Simulation summary

| crystal | symmetry | method | remark | heat of formation [eV atom⁻¹] | experiment |
|---|---|---|---|---|---|
| Nb2Ta3Al | R-3m | SCAN | doubtful: it includes the strain energy of another functional's geometry | -0.01 | - |
| Fe6In2Sn3Pb | Imm2 | PET-OMat-S (machine-learned potential) | not the ground state | 0.08 | - |
| RhCoAl2 intermetallic | No. 225 | SevenNet-l3i5 (machine-learned potential) | - | -0.85 | - |
| wadsleyite-type zinc silicate | - | LAK | doubtful: it includes the strain energy of another functional's geometry | -2.27 | Zn2SiO4 (R-3): formation enthalpy -1636.7 kJ/mol (298 K) |
| Mo2Ru4CuAl intermetallic | No. 166 | r2SCAN+D3(BJ)+SOC | doubtful: it includes the strain energy of another functional's geometry | -0.18 | - |
| InGa5Se5S | No. 8 | PET-OMAD-S+D3(BJ) (machine-learned potential) | - | -0.53 | - |
| Cs3Bi3S3Te2Se | No. 8 | DFT-r2SCAN | - | -0.84 | - |
| AuAg2In intermetallic | No. 139 | PET-OMat-S (machine-learned potential) | - | -0.12 | - |
| Co2Rh3NiAl6 intermetallic | No. 71 | DFT-HSE06 | - | -0.90 | - |
| Zr6Ni2Li3CuAl6 | No. 174 | DFT-r2SCAN | - | -0.37 | - |
| Ta2Ni3Al intermetallic | No. 194 | DFT-PBEsol | - | -0.38 | - |
| TaNb2Ge2 (tantalum niobium germanide) | No. 127 | rVV10 | doubtful: it includes the strain energy of another functional's geometry | -0.31 | - |